r2SCAN run on In2Al4P3As3 (Cm) finished: formation energy from the elements = -0.57 eV atom⁻¹
PBE run on Li2CSe3 (P6_3/mcm) finished: electronic density of states near the Fermi level (within about 0.4 eV) = 0.181 states/eV per atom
PBE run on B2S2Te (I41md), As substituting for S, 1 in 12 (remark: doubtful) finished: substitution energy E_sub = 1.26 eV
HSE06 run on TiSnS2Se2 (P3m1), neutral Se vacancy (V_Se) (next to 3 Ti), 24-atom supercell (remark: doubtful) finished: calculated largest energy gap near the Fermi level = 0.210 eV, total spin moment per cell = 2 μB, largest on-site spin moment = 0.628 μB
r2SCAN run on ordered Ta0.75Nb0.25N (C2) finished: formation energy from the elements = -1.32 eV atom⁻¹
PBEsol run on ordered Hf0.5Zr0.5N(11-20) surface (P-6m2), film 4.7 angstroms in thickness finished: specific surface energy = 2.82 J/m²
LDA run on TaSiAs (P4/nmm), Hf at the Ta position (Hf_Ta), substitution level 1/8 (remark: doubtful: it includes the strain energy of another functional's geometry) finished: substitution energy E_sub = -0.70 eV
PBEsol run on Ag2MgC2O6 (P-1) finished: lattice constant a = 4.952 Å, lattice constant b = 4.952 Å, lattice parameter c = 6.329 Å, crystallographic density D_x = 4.986 g/cm³, mean nearest-neighbour distance = 1.559 Å, average distance d_avg from Ag to the 3 nearest atoms = 2.360 Å
HSE06@PBE run on diantimony triselenide (Pnma), two-dimensional (2D) nanosheet, 3 layers thick finished: conduction band minimum below the vacuum level = 4.04 eV; vs measured: Sb2Se3 (Pnma): electron affinity = 4.15 eV
PBEsol run on YAgO2 (P63/mmc), Cl substituting for O, 1 in 16 (remark: doubtful: the moment doesn't fit the electron count, so bands are partly filled on this k-mesh) finished: total spin moment per cell = 0.890 μB, largest on-site spin moment = 0.127 μB
PBEsol run on Li6SbBi (R-3m), Mg at the Li position (Mg_Li) (next to 1 Bi, 10 Li and 3 Sb), -0.5% biaxial strain in the (0001) plane (cubic {111}), 1 in 24 substituted finished: lattice constant a = 4.621 Å, lattice parameter c = 22.98 Å, average bond length at the dopant site (14 nearest neighbors) = 3.070 Å, relative variation of the volume per atom = 0.977 %
PBE run on ordered Ta0.5Nb0.5C (P-6m2) finished: formation energy from the elements = -0.53 eV atom⁻¹